DFT results

Y4Cu4O4SSe3 (P4mm, no. 99) by PET-OMAD-S (machine-learned potential) (remark: without LO-TO splitting) -> highest-frequency Γ mode without LO–TO splitting 589 cm^-1
Ba2N2H (C2/c), +2% biaxial strain in the (001) plane, other dimensions held by PBEsol (remark: without LO-TO splitting) -> highest-frequency Γ mode without LO–TO splitting 1323 cm^-1